N occupying the oxygen site in amorphous 1:2:1 In-Ga-Zn oxide, O site originally coordinated by two Ga (1.85, 1.86 Å) and one In (2.22 Å), Fermi level at the CBM, referenced to ½N2 and ½O2 by DFT-HSE06 (remark: a learned potential made the glass; not checked against measurements, and a related check on crystals missed; one site in one model; includes a lasting rearrangement of the glass) → E_f (q = +1) 5.68 eV, E_f (q = -1) 3.75 eV
F on O's site in amorphous In-Ga oxide (In:Ga = 2:1), at an O site originally bonded to In at 2.08 Å, In at 2.14 Å, In at 2.15 Å, In at 2.40 Å, Fermi level at the conduction band minimum, against ½F2 and ½O2 by HISS (remark: a learned potential made the glass; not checked against measurements; one site in one model) → E_f (q = +1) -1.14 eV, E_f (q = -1) 1.23 eV
single N-for-O substitution in an amorphous InGaZnO4 model obtained by cooling at 270 K ps⁻¹, site-averaged, Fermi level at the conduction band minimum (n-type limit), ½N2 and ½O2 references by HSE06 (relaxed in HSE06) (remark: a learned potential made the glass; not checked against measurements, and a related check on crystals missed) → E_f (q = +1) 5.56 eV, E_f (q = 0) 4.76 eV, E_f (q = -1) 3.79 eV
cyclo[C(CH3)(SiH)CHCHCHCH]* on Si-terminated PtSi(011) (lattice axes b < a < c) by RPBE//rev-vdW-DF2 (remark: the same calculation in rev-vdW-DF2 missed its lab check) → reaction energy to form it from the gases CH4, SiH4 and H2 6.92 eV
Ta(HBr)(NH2)Br(ads) on nitrogen-terminated ε-TaN(10-11) by rev-vdW-DF2 (remark: this method missed its lab check) → E_f (vs. Ta(s), HBr(g), NH3(g), H2(g)) -3.71 eV
cyclo[CH2CHCHCHCHCH] adsorbed on Ru(0001) precovered with 9.8 O per nm², surface cell area 1.02 nm² by r²SCAN+rVV10//rev-vdW-DF2 (remark: the same calculation in rev-vdW-DF2 missed its lab check on clean surfaces; an adsorbed state may be short-lived) → formation energy relative to CH4(g) and H2(g) 5.39 eV, shift in adsorption energy vs. the clean surface (positive if weaker) 0.98 eV
IrO(CH2CHCH2)/Ir(211) by r²SCAN+rVV10//rev-vdW-DF2 (remark: the same calculation in rev-vdW-DF2 missed its lab check) → E_f (vs. Ir(s), CH4(g), H2O(g), H2(g)) 2.11 eV
adsorbed Co(CH2CHCH) on CoSi(100) (mixed Co/Si termination, 15.4 Si/nm² preadsorbed), surface cell area 1.17 nm² by RPBE//rev-vdW-DF2 (remark: the same calculation in rev-vdW-DF2 missed its lab check on clean surfaces; the surface itself rearranges) → formation energy referenced to solid Co and gas-phase CH4 and H2 2.85 eV, shift in adsorption energy vs. the clean surface (positive if weaker) -1.18 eV